Relaxed structures from a DFT study of the aqueous cleavage of the Si-C bond of SiF3-CH2SiH3 (a cluster model of SiC or SiCO) by NH2O⁻; 3 further explicit waters

They can include metastable forms and fragments. Learned potentials proposed many of the starting structures.

The reactants' complex (1 C, 3 F, 13 H, 1 N, 4 O and 2 Si atoms, charge -1, singlet), relaxed in B3LYP-D4 in a continuum of water:
24
pbc="F F F"
F -1.072 -2.83 -1.124
Si 0.375 -2.177 -0.95
F 1.373 -3.43 -0.902
F 0.711 -1.469 -2.346
C 0.556 -1.12 0.505
Si 0.099 -1.86 2.177
O -0.886 1.885 0.065
N 0.405 2.279 -0.4
O 0.867 1.541 -2.98
O -0.978 2.013 2.626
O -1.924 0.235 -1.62
H -0.059 -0.213 0.356
H 1.612 -0.797 0.547
H 0.371 -0.857 3.235
H -1.34 -2.217 2.201
H 0.901 -3.079 2.446
H 0.493 3.291 -0.253
H 1.106 1.862 0.224
H 0.892 0.573 -2.952
H 0.699 1.815 -2.017
H -0.928 1.942 1.601
H -0.349 1.357 2.96
H -1.426 0.363 -2.439
H -1.5 0.894 -0.96

The products' complex (1 C, 3 F, 13 H, 1 N, 4 O and 2 Si atoms, charge -1, singlet), relaxed in B3LYP-D4 in a continuum of water:
24
pbc="F F F"
F -0.768 2.381 -1.069
Si 0.573 2.197 -0.062
F 1.953 1.99 0.913
F 1.256 3.54 -0.717
C -1.773 -1.099 0.727
Si -0.782 -1.045 2.309
O 0.836 0.717 -0.859
N 1.934 -0.163 -0.627
O -0.858 -0.366 -2.75
O 0.98 -2.44 -1.945
O -0.411 2.372 1.271
H -1.287 -1.756 -0.01
H -2.786 -1.486 0.924
H 0.616 -0.599 2.075
H -1.394 -0.123 3.302
H -0.718 -2.396 2.932
H 2.769 0.306 -0.991
H 2.067 -0.223 0.386
H -1.734 -0.447 -2.346
H -0.314 0.099 -2.069
H 0.228 -1.973 -2.358
H 1.419 -1.703 -1.441
H 0.06 2.31 2.114
H -1.864 -0.094 0.289

An intermediate (1 C, 3 F, 13 H, 1 N, 4 O and 2 Si atoms, charge -1, singlet), relaxed in B3LYP-D4 in a continuum of water:
24
pbc="F F F"
F 0.213 -0.3 2.309
Si -0.817 0.643 1.221
F -1.835 0.851 2.503
F -1.951 1.53 0.25
C 0.564 1.868 0.919
Si 1.779 1.313 -0.389
O 1.324 -2.671 1.883
N 0.496 -2.919 0.747
O -2.031 1.842 -2.486
O -1.042 -0.689 0.243
O -1.095 -0.815 -2.48
H 1.142 2.013 1.847
H 0.165 2.847 0.609
H 2.348 -0.024 -0.071
H 1.138 1.226 -1.727
H 2.917 2.267 -0.502
H 1.133 -3.114 -0.032
H -0.512 -1.511 0.459
H -1.068 -0.76 -1.49
H -2.027 1.864 -1.509
H -1.709 0.932 -2.669
H 1.034 -1.778 2.174
H -0.165 -0.819 -2.749
H 0.001 -3.796 0.941

An intermediate (1 C, 3 F, 13 H, 1 N, 4 O and 2 Si atoms, charge -1, singlet), relaxed in B3LYP-D4 in a continuum of water:
24
pbc="F F F"
F 0.283 -2.321 -2.085
Si 0.131 -1.239 -0.839
F 1.822 -0.893 -1.047
F -1.481 -1.789 -0.632
C -0.386 0.507 -1.251
Si -0.714 0.805 -3.066
O 0.568 -1.735 0.724
N -0.417 -1.993 1.73
O 0.702 2.108 1.981
O 2.915 0.889 0.787
O -1.458 0.464 2.279
H 0.393 1.22 -0.936
H -1.313 0.758 -0.709
H 0.5 0.545 -3.886
H -1.129 2.213 -3.315
H -1.799 -0.077 -3.572
H -1.041 -2.721 1.37
H 0.121 -2.423 2.488
H -0.082 1.511 2.102
H 0.905 2.437 2.87
H 2.544 0.251 0.146
H 2.128 1.298 1.212
H -1.135 -0.475 2.104
H -2.059 0.662 1.544

An intermediate (1 C, 3 F, 13 H, 1 N, 4 O and 2 Si atoms, charge -1, singlet), relaxed in B3LYP-D4 in a continuum of water:
24
pbc="F F F"
F -1.389 1.067 -2.325
Si -0.3 0.893 -1.027
F -0.346 -0.829 -1.271
F 0.022 2.581 -1.088
C -1.603 0.995 0.358
Si -2.665 -0.502 0.646
O 1.058 0.66 0.154
N 2.325 0.238 -0.343
O 0.874 -2.7 0.356
O 0.811 -0.739 2.425
O 1.108 0.786 -2.443
H -1.124 1.259 1.317
H -2.283 1.831 0.119
H -1.908 -1.671 1.165
H -3.734 -0.226 1.654
H -3.373 -0.94 -0.589
H 1.91 0.532 -1.845
H 3.031 0.809 0.131
H 0.431 -2.093 -0.271
H 0.906 -2.172 1.18
H 0.848 -0.136 1.634
H 1.641 -0.582 2.898
H 1.296 1.669 -2.799
H 2.464 -0.731 -0.037

An intermediate (1 C, 3 F, 13 H, 1 N, 4 O and 2 Si atoms, charge -1, singlet), relaxed in B3LYP-D4 in a continuum of water:
24
pbc="F F F"
F 0.002 -1.475 -2.287
Si 0.75 -0.459 -1.112
F 1.489 -1.893 -0.509
F 2.061 -0.12 -2.126
C 1.297 0.599 0.389
Si 2.549 -0.156 1.533
O -0.861 -1.137 0.129
N -1.507 -2.391 -0.106
O -2.843 0.541 0.66
O -0.286 0.839 -1.686
O -1.542 2.713 -0.311
H 1.713 1.546 0.001
H 0.423 0.885 0.999
H 2.998 0.821 2.574
H 2.018 -1.324 2.288
H 3.79 -0.591 0.834
H -1.303 -2.604 -1.088
H -0.963 -3.063 0.442
H -2.447 1.418 0.416
H -3.004 0.586 1.615
H -1.598 -0.484 0.309
H -0.812 0.59 -2.458
H -0.998 2.052 -0.832
H -0.926 3.107 0.324

An intermediate (1 C, 3 F, 13 H, 1 N, 4 O and 2 Si atoms, charge -1, singlet), relaxed in B3LYP-D4 in a continuum of water:
24
pbc="F F F"
F -1.59 0.062 -1.631
Si -0.663 -0.344 -0.227
F -1.264 -1.976 -0.293
F 0.059 1.258 -0.258
C -2.02 0.196 1.035
Si -3.633 0.753 0.307
O 0.38 -0.754 1.305
N 1.73 -1.049 1.123
O 2.626 1.63 0.519
O 2.954 0.39 -1.973
O 0.701 -0.872 -1.25
H -2.243 -0.639 1.722
H -1.645 1.019 1.666
H -3.508 1.98 -0.528
H -4.3 -0.291 -0.521
H -4.627 1.103 1.372
H 1.85 -1.424 0.162
H 2.3 -0.179 1.181
H 1.661 1.672 0.343
H 2.967 1.276 -0.333
H 2.111 -0.1 -1.759
H 3.63 -0.298 -2.064
H 0.481 -1.683 -1.725
H 2.042 -1.73 1.827
